DFT results

DFT-r2SCAN gives a carbon dopant on a nitrogen site (next to 3 Nb and 3 Zr) in HfZrNb₂N₄ in P6̄m2 (sublattice concentration 1/16) a substitution energy of 1.45 eV. DFT-r2SCAN predicts that a tantalum dopant on a titanium site (3-fold site) in Ti₂CoAl in Cm (sublattice concentration 1/18) (remark: doubtful: it includes the strain energy of another functional's geometry) has a substitution energy of 0.20 eV. DFT-r2SCAN gives C substituting for N in Ca2RhPdN in P4/mmm (1 in 6) a substitution energy of 1.47 eV. rev-vdW-DF2 gives Ti substituting for Nb in Nb3S4 in P63/m (1 in 12) (remark: doubtful: it includes the strain energy of another functional's geometry) a substitution energy of -0.68 eV. DFT-HSE06 predicts that a zinc dopant on a silicon site (6-fold site) in Nb₁₀Si₇ in P3̄1m (sublattice concentration 1/14) has a substitution energy of 1.65 eV. rVV10 gives an indium dopant on a magnesium site (site 2 of 2) in Mg₂ZnSn₅O₈ in Pmm2 (sublattice concentration 1/4) a substitution energy of 2.83 eV. DFT-PBEsol gives a ruthenium dopant on an iridium site in SrLaIr₂Ga₂ in P3̄m1 (sublattice concentration 1/8) a substitution energy of 0.99 eV. DFT-PBEsol gives O substituting for N (site 2 of 4) in Hf3Zr5N8 in P-1 (1 in 16) a substitution energy of -1.20 eV. PET-OMat-S (machine-learned potential) predicts that S substituting for Te (3-fold site) in SnSb2Te4 in R-3m (1 in 16) (remark: doubtful: it includes the strain energy of another functional's geometry) has a substitution energy of 0.08 eV. DFT-r2SCAN gives a nitrogen dopant on a carbon site in Ti₄ZnGeC₂ in P6̄m2 (sublattice concentration 1/8) a substitution energy of -1.92 eV. SevenNet-0 (machine-learned potential) predicts that a silicon dopant on a carbon site (next to 3 Cr and 3 Hf) in Hf₃CrAl₂C₂ in P3m1 (sublattice concentration 1/8) has a substitution energy of 0.02 eV. r2SCAN+rVV10 predicts that a nickel dopant on a niobium site in NbAu₂ in P6/mmm (sublattice concentration 1/9) (remark: doubtful) has a substitution energy of 1.81 eV. r2SCAN+rVV10 gives As substituting for P in Al5PSb4 in Cm (1 in 5) a substitution energy of 0.08 eV. SCAN+rVV10 gives Cu substituting for Fe in FeAl2 in P4/mmm (1 in 8) (remark: doubtful: it includes the strain energy of another functional's geometry) a substitution energy of 0.80 eV. r2SCAN+D3(BJ)-ATM gives a magnesium dopant on a calcium site in CaB₂H₈ in P4₂/m (sublattice concentration 1/4) (remark: doubtful: it includes the strain energy of another functional's geometry) a substitution energy of 2.15 eV. AM05 gives a silicon dopant on an arsenic site in Rb₂SrCaAs₂ in P4̄m2 (sublattice concentration 1/8) (remark: doubtful: it includes the strain energy of another functional's geometry) a substitution energy of 2.74 eV.